With PBE0-D3(BJ), we obtain for gaseous Ge(SiMe3)4 a Ge-Si distance (centre to ligand) of 2.376 Å, an intrinsic atomic orbital charge on the central Ge of -0.36 e and a Bader charge on the central Ge of -0.77 e.